## amorphous form of AlOF, ligand transfer F* + SiBr4 → Br* + SiFBr3, which hands Br to a top Al atom (originally bonded to 4 F and 2 O), 1.39 nm² slab cell
rev-vdW-DF2//r²SCAN+rVV10 results
remark: not checked against measurements; includes a rearrangement after desorption; one site of one small amorphous model; the starting site has a lower form
product desorption energy: -0.31 eV

## 6-cation-layer unsupported (101) slab of anatase TiO2 (space group I41/amd), 2×1, bare, 1 Ce for Ti per cell (39 Å²), dopants in the middle layers of the film
r²SCAN+rVV10 results
remark: not checked against measurements
mean Δ bond vector, doped vs undoped, cation layer 1 from the surface, symmetrized over both faces: 0.01 Å
mean Δ bond vector, doped vs undoped, cation layer 2 from the surface, symmetrized over both faces: 0.04 Å
mean Δ bond vector, doped vs undoped, cation layer 3 from the surface, symmetrized over both faces: 0.15 Å

## monoclinic HfO2 (P21/c), Ba on Hf's site next to Ba on Hf's site, charge -1, spin 1/2, about C1 symmetry, nucleus: Hf with 7 O at 2.01 to 2.28 Å, 2.01 Å from the atom with the most spin
PBEsol on HSE06 geometries results
remark: this charge is never the stable one; the isotropic part lacks core polarization
¹⁷⁷Hf Fermi contact hyperfine interaction: -20.0 MHz
axial part (A∥ − A_iso)/2 of the ¹⁷⁷Hf hyperfine tensor: -0.53 MHz

## MgZnO2 (Pmc2₁) with 3.12% Sn on the Zn site, 6.6×10²⁰ Sn atoms/cm³, non-SOC calculation, ordered alloy host at its undoped r2SCAN lattice constants, periodic neutral impurity array
TASK on r²SCAN geometries results
remark: not checked against measurements; one dopant per cell can't show mixed charge states
number of mobile carriers per dopant in the bands of the host: 0.00

## TiN (Fm-3m, cubic), cleavage through a sheet of Mn on Ti sites in the (100) plane, 1 Mn per 4 primitive 2D cells (2.79 nm⁻²), neutral cell, cleavage plane between layers 2.12 Å apart, both faces expose Ti and N
PBEsol on rescaled r²SCAN geometries results
remark: not checked against measurements
relaxed ΔW_sep per Mn atom (bulk-to-surface E_seg, negative if embrittling): -0.37 eV
change in relaxed work of separation ΔW_sep/W_sep,0 relative to the pure crystal: -5.7 %
ideal work of separation to form two relaxed surfaces: 2.81 J/m²

## diamond (C), Mg_C-C_i pair, lowest-energy configuration for each charge state
DFT-HSE06 results
formation enthalpy change ΔHf of the defect (q = -1, EF = E_VBM) at -1.5% hydrostatic volumetric strain: 855 meV
formation enthalpy change ΔHf of the defect (q = -1, EF = E_VBM) at +1.5% hydrostatic volumetric strain: -839 meV
formation energy relative to the unstrained crystal at -2% biaxial strain in the (001) plane, most stable orientation, defect charge -1, Fermi energy at the valence band edge: 1027 meV
formation energy relative to the unstrained crystal at +2% biaxial strain in the (001) plane, most stable orientation, defect charge -1, Fermi energy at the valence band edge: -2626 meV
strain-induced shift in formation energy for the lowest-energy defect orientation, uniaxial stress along [110], -1% strain, q = -1, EF = E_VBM: 177 meV
strain-induced shift in formation energy for the lowest-energy defect orientation, uniaxial stress along [110], +1% strain, q = -1, EF = E_VBM: -713 meV

## elementary step SiI2OC(CH3)(CHC(CH3)(O))(ads) → SiIOC(CH3)(CHC(CH3)(O))(ads) + I(ads) on ScSi(010) with Sc/Si termination, indexed with axes c < a < b
harmonic transition-state theory on r²SCAN+rVV10//rev-vdW-DF2 results
remark: the same calculation in rev-vdW-DF2 missed its lab check on barriers; further bonds break past the saddle
decadic logarithm of the forward rate coefficient in s⁻¹ at 200 °C: 10.7
decadic logarithm of the forward rate coefficient in s⁻¹ at 300 °C: 11.1
decadic logarithm of the forward rate coefficient in s⁻¹ at 400 °C: 11.3
base-10 logarithm of the per-site reverse rate constant in s⁻¹ at 300 °C and unit coverages: -0.3

## SiH3CH3* → SiH2CH3* + H* on the Si-terminated CoSi2(111) surface with 3.6 CO/nm² preadsorbed, slab cell with a surface area of 1.12 nm²
optB88-vdW//rev-vdW-DF2 results
remark: the same calculation in rev-vdW-DF2 missed its lab check on clean surfaces' barriers; any barrier to entering the layer is left out
ETS relative to the gas-phase reactant: 0.23 eV

## AlN, Ca_Al-Ge_Al pair, charge -1, spin 1/2, about C1 symmetry, nucleus: Al with 4 N at 1.81 to 1.92 Å, 3.28 Å from the atom with the most spin
r²SCAN on HSE06 geometries results
remark: this charge is never the stable one; the isotropic part lacks core polarization
isotropic ²⁷Al HFCC: 16.2 MHz
axial part b of the aluminum-27 hyperfine interaction (A∥ = A_iso + 2b): 1.64 MHz

## α-cristobalite SiO2(101) with 4.9 single silanols per nm², C atom (in a molecule with no bond to the surface; bonded to 3 H and C) of intact adsorbed HNEtMe, coverage 0.61 per nm²
r²SCAN+rVV10 results
remark: at best metastable, as a reacted form is lower
interatomic distance between bonded C and H atoms: 1.09 Å
C–C bond length: 1.51 Å
height along the surface normal, measured from the adsorbate-free slab's topmost heavy atom: 1.2 Å

## Se on S's site in free-standing monolayer PdS2 (pentagonal)
rev-vdW-DF2 results
remark: a lower bound, as the guest's own compounds aren't counted; not checked against measurements
formation energy of the neutral defect (S-rich, Se from solid Se): 0.15 eV
formation energy of the neutral defect (Pd-rich, Se from solid Se): -0.14 eV

## OH_ads → H_ads + O_ads on O-precovered Rh(111), with 9.9 × 10^14 O atoms/cm² already on the surface, slab cell with a surface area of 1.01 nm²
r²SCAN+rVV10//rev-vdW-DF2 results
remark: the same calculation in rev-vdW-DF2 missed its lab check on clean surfaces' barriers; the layer rearranges into a higher form than its reference, and a lower one may exist; the search may have missed a lower arrangement of the layer; the slab's lower magnetic state isn't used
reverse reaction barrier with respect to separately adsorbed products: 0.93 eV

## amorphous Ga-Zn oxide (Ga:Zn = 2:1), O atom (neighbours Ga at 1.80 Å (which has 4 O), Zn at 1.88 Å (4 O), Ga at 2.02 Å (5 O)), defect-free, quenched sample 1, 1 eV broadening, energy scale calibrated to ZnO's measured peak
r²SCAN with a full core hole results
remark: not checked against measurements; a learned potential made the glass
O K-edge absorption cross section at the 1st of 3 peaks: 1.21 Mb
σ_peak (O K-edge, 2nd of 3 peaks): 0.67 Mb
O K-edge XANES intensity at the top of peak 3 of 3 (as a cross section): 0.54 Mb

## S/Al(100) with 6.3 S atoms nm⁻² adsorbed on the originally clean surface, reaction 1/2 S2(g) → S(surface), 1.27 nm² slab cell
r²SCAN+rVV10 results
remark: this method missed its lab check; a rebuilt layer, which a real surface needn't reach
average ΔE of reaction over the coverage range from zero to the present coverage: -2.70 eV
incremental reaction energy, averaged from 3.1 per nm² up to this coverage: -2.70 eV

## elementary step SiBr2I2* → SiBrI2* + Br* on the Si-terminated (210) surface of HfSi (cell with b < c < a)
RPBE//rev-vdW-DF2 results
remark: an adsorbate has partly split; it probably has a faster way to split
activation energy (Ea) relative to the adsorbed reactant state: 0.21 eV

## SiH2Cl2 adsorbed on Si-terminated MnP-type RhSi(011) (axes b < a < c) precovered with 4.4 PF3 per nm², slab cell with a surface area of 1.58 nm²
RPBE//rev-vdW-DF2 results
remark: the same calculation in rev-vdW-DF2 missed its lab check on clean surfaces
ΔE_ads (negative for stable adsorption): 0.15 eV

## zircon-type ZrSiO4, point defect B_O
DFT-HSE06 results
B–O nearest-neighbour bond length for charge +5: 1.47 Å
off-centre displacement of the B atom at charge +5: 1.87 Å
B–O nearest-neighbour bond length for charge +3: 1.47 Å
off-centre displacement of the B atom at charge +3: 1.84 Å
B–O nearest-neighbour bond length for charge +2: 1.49 Å
off-centre displacement of the B atom at charge +2: 1.49 Å

## initially bare (110) surface of rutile SnO2 after exchanging 3.1 oxygen atoms per square nanometer for 2 fluorine atoms apiece, 1.29 nm² slab cell
HSE06//r²SCAN+rVV10 results
remark: sensitive to the slab's thickness
ΔE_vac vs. the unmodified surface (referenced to the potential deep in the slab): 1.15 eV

## clean (110)-oriented In0.5Ga0.5As surface, surface As atom (bonded to Ga and In, and to N of the adsorbate; 1.2 Å above the adsorbate-free surface's top heavy atom) beside reacted NF3 (split into F2N (on As) and F (on Ga and In)), surface coverage 0.69 nm⁻²
r²SCAN on r²SCAN+rVV10 geometries results
remark: the alloy is an ordered stand-in; other products may be lower
Bader effective charge of arsenic in the ground state: 0.03 e
Bader charge of As with the core hole (hole charge included): -0.05 e

## a bilayer of BiTeBr (Te-Bi-Br from the bottom) in AbC BaC stacking, sites lettered from the bottom, anions in capitals
optB86b-vdW results
remark: not checked against measurements; sensitive to the choice of valence shells
relative energy ΔE (reference: AbC AcB stacking): -4.01 meV per unit cell
interlayer gap Δz between the interfacial atomic planes: 3.061 Å

## elementary step CH3CHCH2N(CH3)CH3* → CH3N(CH3)CH2CHCH2* + H* on the Al/Cu-terminated θ-CuAl2(101) surface
rev-vdW-DF2 results
remark: not checked against measurements
energy of reaction with all species adsorbed separately: 0.26 eV

## amorphous Al2O3 with a surface OH density of 7.2 nm⁻², surface O atom (bonded to H and 2 Al, and to Hf of the adsorbate; donating an H bond to O; 1.4 Å below the adsorbate-free surface's top heavy atom) beside intact adsorbed Hf(OEt)4, surface coverage 0.45 nm⁻²
r²SCAN on r²SCAN+rVV10 geometries results
remark: one small patch, and a learned potential made the glass; the surface is metastable, as it has a lower form; a bond of the surface opens
Bader effective charge of oxygen in the ground state: -1.52 e
Bader charge of O with the core hole (hole charge included): -0.92 e

## MoSi2 (I4/mmm), cleavage through a sheet of Nb on Mo sites in the (001) plane, C11b structure, 2.44 Nb per nm² or 1 per 4 primitive cells of the plane, neutral cell, cut between atomic planes 1.33 Å apart, with Si outermost on both sides, with Nb in the crystal before cleaving
DFT-r2SCAN results
partial charge on niobium from Bader analysis: 0.74 e
shortest Nb-Si interatomic distance: 2.63 Å
dilation normal to the plane of the sheet: 0.05 Å

## cubic ZnS:In (F-43m) with In_Zn on 1.56% of Zn sites, 4.0×10²⁰ cm⁻³, periodic dopants in the neutral charge state, lattice vectors of the r2SCAN-relaxed undoped host, spin-orbit effects omitted
DFT-r2SCAN results
remark: not checked against measurements; its carriers are neither clearly free nor bound
valence-band shift ΔEv relative to the undoped crystal, aligned at the host cores: 0.001 eV
spectral weight PKm(k) of the valence band edge state: 99 %
In contribution to the valence band maximum: 0.2 %
Ev(minority spin) − Ev(majority spin): 0.007 eV

## monoclinic ZrO2 (P21/c), Cl on O's site next to Mg on Zr's site, charge 0, spin 1/2, on the O site with 3 Zr at a mean 2.09 Å, about C1 symmetry, nucleus: Zr with 6 O at 2.05 to 2.25 Å and 1 Cl at 2.67 Å, 5.1 Å from the atom with the most spin
DFT-HSE06 results
remark: this charge is never the stable one; the isotropic part is numerically unsure by about 3 MHz; the isotropic part lacks core polarization
smallest-magnitude principal value of the ⁹¹Zr hyperfine tensor: -1.06 MHz
intermediate-magnitude principal value of the ⁹¹Zr hyperfine tensor: -1.19 MHz
zirconium-91 principal hyperfine coupling (largest in magnitude): -6.36 MHz

## zinc blende Zn0.67Mg0.33O with Ti on 4.17% of the cation sites and compensating vacancies on 4.17% of the cation sites, stress-free, one quasi-random Zn28Mg16Ti2O48 cell
r²SCAN+rVV10 results
remark: not checked against measurements
ΔE vs. wurtzite (B4): 51.4 meV per formula unit

## rutile GeO2 (P42/mnm), Al on Ge's site next to Ga on Ge's site, charge 0, spin 1, about Cs symmetry, nucleus: O with 1 Ge at 1.95 Å, 1 Al at 2.00 Å and 1 Ga at 2.06 Å, with the most spin
DFT-HSE06 results
smallest-magnitude principal value of the ¹⁷O hyperfine tensor: 36.5 MHz
oxygen-17 hyperfine interaction tensor eigenvalue with the middle absolute value: 37.9 MHz
¹⁷O HFC principal value Aii (greatest in magnitude): -155 MHz
core-polarization contribution to the ¹⁷O isotropic hyperfine coupling constant: 54.8 MHz

## short-circuited VN(111)/wz-ZnO(0001)/VN(111) heterostructure with each electrode terminated by its V plane, 8-cation-layer monodomain film, rock-salt VN electrodes strained to match it
spin-polarized r²SCAN+rVV10 on geometries relaxed without spin results
remark: the same calculation in HSE06 missed its lab check; an electrode reconstructed; an interface reacted; carriers spilled into the film in r2SCAN+rVV10, so barriers and fields reflect a pinned band edge, not the interface
electron barrier Φe at the interface with negative bound polarization charge: -1.04 eV
electron injection barrier at the electrode to which the polarization points: 0.24 eV
hole Schottky barrier height with polarization pointing away from the interface: 2.22 eV
hole barrier height for polarization directed toward the interface: 0.94 eV

## Hf (P6_3/mmc, hexagonal), S on Hf's site at the I2 stacking fault on (0001)
RPBE on r²SCAN geometries results
remark: not checked against measurements; the defect leaves one of the sites that were tried; a lower structure may be missing
segregation energy at the site closest to the fault plane (negative = bound): -0.993 eV

## gaseous MoCl(CO)4, name: tetracarbonylchloromolybdenum
binary-encounter-Bethe (BEB) theory on G0W0 levels//ωB97X-D3(BJ) results
remark: not checked against measurements
total ionization cross section at an incident electron energy of 70 eV: 20.7 Å²
total ionization cross section at an incident electron energy of 100 eV: 20.6 Å²
total ionization cross section at an incident electron energy of 200 eV: 17.0 Å²
total ionization cross section at an incident electron energy of 500 eV: 10.3 Å²
total ionization cross section at an incident electron energy of 1000 eV: 6.35 Å²

## wurtzite BeO (P6_3mc, hexagonal), point defect Nb_Be
DD-RSH-CAM results
remark: less sure for a partly filled d or f shell; a charge may not be stable; an unsure finite-size correction; the host's gap may be too wide
(-4/-5) thermodynamic transition level above the valence band edge: 11.41 eV
(-4/-5) thermodynamic transition level below the conduction band edge: 0.25 eV

## Al3GaP4 (P-43m, cubic), point defect Co_Ga, atomically ordered alloy
DFT-HSE06 results
remark: this method missed its lab check on levels
emission linewidth at room temperature for electron capture by the 0 charge state: 0.26 eV